With r2SCAN meta-GGA, we obtain for BaSeI in Immm a lowest optical phonon at the zone centre (negative if imaginary) of 40.30 cm⁻¹, a mean electronic relative permittivity of 3.823 and a long-wavelength refractive index (mean over directions) of 1.955.
With PET-OMat-S (machine-learned potential), we obtain for Mg2HfRh4In in P4/mmm an energy of formation of -0.7 eV/atom.